DFT results

WS₂ (R3m), pressure: 3 GPa | GW (G0W0 from PBE) | computed bandgap energy: 1.2 eV [lab value: WS2 (3R, R3m) at ambient pressure: optical gap 2.07 eV]
TaNb₂P₃ (Amm2) | optB88-vdW | computed bandgap energy: 0.0 eV